Computed values

HSE06 on r2SCAN geometries run on amorphous ternary oxide containing indium and zinc in a mole ratio of 1 to 5, In atom (bonded to 5 O; to 6 O without the defect; 2.51 Å from the defect) (the higher in coupling of 2 such) at an O vacancy (charge +2; the missing O was bonded to 3 In and 2 Zn; nearest metals In at 2.5 Å, In at 2.5 Å, Zn at 2.5 Å, In at 2.6 Å and Zn at 2.7 Å) (remark: such values missed their lab check, which had only other elements; a learned potential made the glass) finished: ¹¹⁵In nuclear quadrupole coupling constant (C_Q) = 192 MHz
B2GP-PLYP-D3(BJ)//ωB97X-D3(BJ) run on the gas-phase dissociation YCl2(OMe) → YCl2 + OCH3 (remark: not checked against measurements) finished: bond dissociation energy at 0 K = 5.05 eV
transition-state theory on optB88-vdW//r2SCAN+rVV10 run on bare Mo(110) slab, reaction Si(nPr)Cl3 → SiC3H7* + Cl* + Cl* + Cl* (in which further bonds part too; Si(nPr)Cl3 = trichloro(propyl)silane), 10 Pa gas pressure, 1.12 nm² cell (remark: r2SCAN+rVV10 missed its lab check on sticking probabilities; an upper limit; no saddle was found) finished: log10 of the reaction probability at 250 °C = 0.0
hybrid DFT (HSE06) run on Ga_Al point defect close to the interface of amorphous Al₂O₃ on amorphous InGaZn₄O₇, d = 5.2 Å from interface 1 into a-Al₂O₃, local coordination 4 × O (remark: one site in one model; shallow levels aren't counted) finished: stable charge q between the valence and conduction band edges of a-InGaZn₄O₇ = 0.00 e
RPBE//rev-vdW-DF2 run on atomic Cl adsorbed on Si-terminated NbSi2(10-12) (remark: the same calculation in rev-vdW-DF2 missed its lab check) finished: adsorption energy ΔE_ads (exothermic negative) = -3.22 eV, ΔE_form (ref. HCl(g) and H₂(g)) = -1.02 eV
PBEsol on HSE06 geometries run on bixbyite In2O3 (Ia-3), vacancy of In next to interstitial H, charge -1, spin 1/2, on the In site with 6 O at a mean 2.19 Å, about C1 symmetry, nucleus: O with 4 In at 2.17 to 2.26 Å, 2.67 Å from the atom with the most spin (remark: this charge is never the stable one) finished: isotropic ¹⁷O hyperfine constant A_iso = -6.75 MHz, uniaxial hyperfine constant b of the oxygen-17 nucleus (A∥ = a + 2b) = -17.8 MHz, oxygen-17 quadrupole coupling constant (QCC) = -1.18 MHz, site spin magnetisation (Voronoi-cell integration) = 0.110 electrons
r2SCAN-D4/SMD//B3LYP-D4 run on the aqueous cleavage of the Si-C bond of Si(CH2SiH3)2F-CH2SiH3 (a cluster model of SiC or SiCO) by HF2⁻, 3 further explicit waters, etchant at 1 mol/L, direct path with no adduct (remark: this method missed its lab check; the change with temperature is unreliable; B3LYP-D4 and ωB97M-V disagree, so the saddle may be misplaced) finished: log₁₀(k_TST/s⁻¹) per bond (80 °C, [etchant] = 1 M) = -10.1
CCSD(T)//ωB97X-D3(BJ) run on gas-phase DEA reaction e⁻ + AgH → Ag + H⁻ (remark: not checked against measurements) finished: thermochemical threshold Eth(0 K) = 1.57 eV
r2SCAN-D4//ωB97X-D3(BJ) run on gaseous GeH3(iPr), name: isopropylgermane (remark: not checked against measurements) finished: vertical ionization potential = 9.74 eV, adiabatic ionization energy = 8.75 eV
ωB97M-V/SMD//B3LYP-D4 run on second intermediate in the aqueous cleavage of the Si-O bond of Si(OH)3-OSi(OH)3 (a cluster model of SiO2) by water (helped by NH4⁺), 3 further explicit waters, etchant at 1 mol/L, associative path; at this point: adduct finished: Wiberg bond order between the central Si and the leaving O = 0.63, charge of the central Si in Knizia's intrinsic atomic orbital scheme = 1.87 e, q_IAO(leaving O) = -1.03 e
HSE06//r2SCAN+rVV10 run on aminated m-HfO₂(001) (3.8 μ-NH₂/nm², 3.8 μ-OH/nm²) + 5.7 adsorbed HCl/nm², removal of one surface atom as H2O(g), surface unit cell of 1.05 nm² (remark: not checked against measurements; a rebuilt layer, which a real surface needn't reach; an upper bound; the starting surface has a lower form) finished: lowest-energy removal cost among the sites examined, any ligands taken off the surface = 1.58 eV
DFT (LDA) run on Ruddlesden-Popper-type Sr₅Ti₄O₁₃, (001) film at +3% biaxial strain, space group Cmc21, the ideal Ruddlesden-Popper cell's axes a ≤ b (remark: the same calculation in r2SCAN+rVV10 missed its lab check; the cell is polar, so this may be a frozen ferroelectric's response; r2SCAN+rVV10 missed a lab check of how strain shifts anatase's soft mode) finished: soft-mode frequency along the a axis = 144 cm^-1, wavenumber of the soft transverse optical phonon polarised along b = 144 cm^-1, soft-mode frequency along the c axis = 170 cm^-1, soft-mode fraction of the ionic dielectric constant along a = 0.17, fractional soft-mode contribution to ε_ion along b = 0.17, proportion of the ionic dielectric response along c arising from the soft phonon = 0.10
HSE06 at r2SCAN's lattice run on beta-Si₃N₄, germanium-silicon pair (Ge_Si–Si_N), defect charge +3, Cs point symmetry finished: minimum Si-N bond distance at the defect site = 1.662 Å
r2SCAN with semicore states run on amorphous indium gallium zinc oxide with an atomic ratio of In:Ga:Zn = 3:1:2, O atom (bonded to 3 In at 2.13 to 2.18 Å), non-defective cell, melt-quench realization 2 (remark: such values missed their lab check; a learned potential made the glass) finished: ¹⁷O QCC (C_Q) = 5.98 MHz
transition-state theory on optB88-vdW//r2SCAN+rVV10 (no better than guessing on published processes) run on bare C54-TiSi2(001) versus amorphous SiO2 with 4.1 OH per nm², initial uptake of tricarbonyl(trimethylenemethane)ruthenium after the inhibitor butanethiol (100 Pa; a full layer wherever it stays), precursor at 10 Pa (remark: r2SCAN+rVV10 missed its lab check on sticking probabilities; first steps on ideal surfaces, not a film's selectivity; one patch of a glass that a learned potential made; the limits are for a further step that takes 1 s or no time; the reference surface relaxed to a lower form; the slab has a lower form; this approach missed its lab check on selectivity; uptake on TiSi2(001) is rough) finished: lower bound of log10 of the TiSi₂(001)-to-SiO₂ uptake-rate ratio at 250 °C = -29.9, lower bound of log10 of the TiSi₂(001)-to-SiO₂ uptake-rate ratio at 350 °C = -25.1, upper bound of the log10 uptake-rate ratio of TiSi₂(001) to SiO₂ at 250 °C = -27.6, upper bound of the log10 uptake-rate ratio of TiSi₂(001) to SiO₂ at 350 °C = -21.2
r2SCAN+rVV10 with PBEsol's Born charges and ε∞ run on TiO₂ (rutile), (110) film clamped to the lattice of RhO2, space group Cmm2, the ideal rutile cell's axes a ≤ b, single domain at 0 K and fixed strain (remark: this method missed its lab check; the cell is polar, so this may be a frozen ferroelectric's response; undoped rutile TiO2 comes out much too soft) finished: smallest principal component of the static permittivity tensor = 107, intermediate principal value of the static permittivity tensor = 131, largest eigenvalue of the static dielectric tensor = 231
optB88-vdW//rev-vdW-DF2 run on W(110): AlH₂(N(CH₃)₃)* -> AlH(N(CH₃)₃)* + H* (remark: the same calculation in rev-vdW-DF2 missed its lab check) finished: activation energy from the adsorbed reactant = 0.15 eV
r2SCAN+rVV10 run on GeH₄/O-terminated TiN(111), the O filling every site of the would-be next N layer, adsorbed without dissociation, 1.08/nm² (remark: an idealized termination) finished: net QTAIM charge of the adsorbate = 0.02 e, work function change upon adsorption = 0.01 eV
DFT (r2SCAN) run on gallium nitride GaN (#186), As substituting for N at a c-type threading screw dislocation (TSD), b = [0001], line direction [0001], lowest-energy core found, one defect every 10.4 Å along the line (remark: this method missed its lab check in Si) finished: defect–dislocation binding energy at midgap EF, q = +2 at the core and q = 0 in the bulk, positive for attraction = 3.28 eV, Eb to the dislocation (q = +1, Eb > 0 attractive) = 4.50 eV, Eb to the dislocation (q = 0, Eb > 0 attractive) = 3.15 eV
PBEsol + Boltzmann transport with a constant mean free path run on Cu3Au-type NbIr₃, r2SCAN-relaxed structure (remark: the same calculation in r2SCAN missed its lab check) finished: 295 K Hall concentration (unsigned, from the mean Hall coefficient) = 6.05 ×10²² cm⁻³, μH/λ at 295 K (mean free path λ in nm) = 0.853 cm²/(V s)
r2SCAN ΔSCF on r2SCAN+rVV10 geometries run on hydroxylated α-cristobalite SiO₂(101) (single silanols, 4.9 OH/nm²), Hf atom (in C7H19HfN2O; bonded to O and 2 N, and to 2 O of the surface) of the adsorbed product of the step O-Hf(NEtMe)3* + MeOH → O-Hf(NEtMe)2(OMe)* + HNEtMe (earlier: Hf(NEtMe)4 binds at O-H and loses NEtMe as HNEtMe), θ = 0.61 nm⁻² (remark: not checked against measurements; the product may have lower forms; less sure for a transition metal in a compound) finished: Hf 4f7/2 BE shift (ref. Hf bound to 4 N in gaseous TEMAH) = 0.93 eV, initial-state part of the Hf 4f7/2 shift (relative to Hf bonded to 4 N in gaseous Hf(NEtMe)4) = 1.20 eV, final-state (screening) part of the Hf 4f7/2 shift (relative to Hf bonded to 4 N in gaseous Hf(NEtMe)4) = -0.27 eV
DD-r2SCAN run on HfZrO4 (Pc), Co on Hf's site, net spin 2 μB at charge +1 and 3 μB at charge 0, in a metastable form at charge 0 (remark: the same atoms are lower as another defect; such values missed their lab check) finished: vertical optical emission energy, conduction band to defect, charge +1 before capture = 3.97 eV, vertical defect-to-conduction-band transition energy, initial charge 0 = 6.32 eV
ωB97M-V/SMD//B3LYP-D4 with 12 explicit outer waters run on water-solvated [VO(C₆H₅O₂)(OH)₂] complex, tetrahedral, singlet, ligand bound by 1 phenolic O, protonated at phenolic O; ligand, in any protonation state: catecholate finished: Σq_IAO(outer H2O) = 0.17 e
PBEsol + transition-state theory with r2SCAN vibrations run on scandium adatom on the aluminum/scandium-terminated (100) face of L1_2-ordered Al₃Sc, ideal bulk truncation, energetically most favorable termination (remark: the same calculation in r2SCAN missed its lab check on pure metals' adatoms; uses lower magnetic states in which it wasn't relaxed) finished: log10 D_defect (cm²/s) at 300 °C = -5.7, log10 surface mass diffusivity δD [cm³/s], stoichiometric crystal, 100 °C = -49.4, log10 surface mass diffusivity δD [cm³/s], stoichiometric crystal, 300 °C = -35.4, log10 surface mass diffusivity δD [cm³/s], stoichiometric crystal, 400 °C = -31.5
RPBE//rev-vdW-DF2 run on reaction Ir(EtCp)(cod)* → Ir(cyclo[C(CHCH3)CHCHCHCH])(cod)* + H* on Ir(111) precovered with 7.4 O per nm², 1.61 nm² cell, cod: 1,5-cyclooctadiene (remark: includes a transfer of charge that depends on the cell, and is probably overstated; the reactant is unbound in this method, so this means little) finished: activation energy from the adsorbed reactant = 1.38 eV
PBE0-D3(BJ)//ωB97X-D3(BJ) run on the gas-phase dissociation W(O)H2 → W(O)H + H (remark: not checked against measurements) finished: bond dissociation energy at 0 K = 3.22 eV
r2SCAN+rVV10 run on wurtzite AlN containing 16.7 at.% neodymium relative to total cations, cell and ions relaxed to zero stress, single Al₄₀Nd₈N₄₈ SQS cell finished: mean Z* of Al normal to the c axis = 2.60 e, mean Z*∥(Al), parallel to c = 2.72 e, mean Z* of Nd normal to the c axis = 3.47 e, mean Z*∥(Nd), parallel to c = 3.63 e, mean Z* of N normal to the c axis = -2.75 e, mean Z*∥(N), parallel to c = -2.87 e
r2SCAN+rVV10 run on adsorbate-free InN(10-10), reaction Be (adatom) + In (top layer) → Be (top layer) + In (adatom) (an adatom's exchange into the top layer), surface cell area 1.61 nm² (remark: a carrier lies partly on the slab's underside) finished: change in activation barrier due to zero-point energy = -0.02 eV, zero-point energy correction to the reaction energy = 0.01 eV
rev-vdW-DF2 on r2SCAN+rVV10 geometries run on borophosphosilicate glass with three B and two P to 14 Si (modelled as Si28B6P4O75), reaction P-O + NH3 → P-NH2 + H-O of one molecule with one P-O bond, at one 1.56 Å bond picked for a low transition state, with the attacked P bonded to 4 O, and the leaving O to 1 B and 1 P at an angle of 110° to the bond (remark: the same calculation in r2SCAN+rVV10 missed its lab check on reaction energies; the glass is a bond-switching model; other bonds change too; includes a lasting rearrangement of the glass) finished: reaction energy ΔE referenced to the isolated molecule and the bare glass, negative if favorable = -0.03 eV
ωB97M-V//ωB97X-D3(BJ) run on gaseous NHEt, name: ethylaminyl radical finished: E(anion, optimized) − E(anion, neutral geometry) = -0.09 eV
r2SCAN+rVV10 run on polar orthorhombic (Pca21) Hf₀.₅Zr₀.₅O₂ with Be on 9.38% of the cation sites and compensating vacancies on 4.69% of the O sites, cell and ions relaxed to zero stress, single Zr₁₅Hf₁₄Be₃O₆₁ SQS cell finished: cell volume normalized per cation site = 33.21 Å^3, average polar anion displacement relative to the fluorite structure = 0.182 Å
PW6B95-D3(BJ)//ωB97X-D3(BJ) run on the gas-phase reaction HfCpCl3 + Si(NH2)4 → Hf(NHSi(NH2)3)Cl3 + CpH, second reactant: a molecular model of an amino group; surface modeled: silicon nitride (remark: not checked against measurements; the pair has a much lower bound form, so the molecule may stay on the site instead; the new group bends back onto the metal, which a surface may not allow) finished: 298 K reaction enthalpy = 20.3 kJ/mol